DFT results

compound	symmetry	case	method	remark	result	lab value
Nb2Cr2CN	P4mm	-	PET-OMat-S (machine-learned potential)	-	volume 12 Å³/atom	-
Li3Pd	I4/mmm	-	DFT-r2SCAN	-	electronic DOS in a window of about ±0.2 eV centered on the Fermi energy 0.271 states/eV per atom	-
Tl3Mg	P63/mmc	uniaxial strain ∥ [11-20]: -3%	DFT-PBE	doubtful	electronic DOS in a window of about ±0.2 eV centered on the Fermi energy 0.501 states/eV per atom	-
hexagonal diamond silicon	P63/mmc	(0001) biaxial strain, ε = +2.4%	DFT-r2SCAN	-	elastic strain energy 16.66 meV/atom; mean in-plane stress σ_∥ (positive = tensile) 5.298 GPa	-
ordered WS1.5Se0.5	-	isolated sheet, biaxially strained in plane by +2%	DFT-PBE	-	calculated smallest valence-to-conduction band gap at the same k-point 1.500 eV	-
MgAgInSn	F-43m	-	revPBE+D3(BJ)	-	volume 22 Å³/atom	-
Ca2HfSnO6	P4/mmm	at the lattice parameters of Sr2HfSnO6	HSE06@PBE	-	calculated smallest valence-to-conduction band gap at the same k-point 4.707 eV	-
magnesium silicon phosphide	R-3m	-	DFT-PBEsol	-	volumetric mass density 2.897 g/cm3; ⟨d_NN⟩ 2.480 angstrom; lattice parameter along the a axis 3.483 angstrom; c lattice constant 18.71 angstrom; minimum distance from Mg to any other atom 2.694 angstrom	MgSiP2 (chalcopyrite, I-42d): density 2.29 g/cm³ (from lattice constants)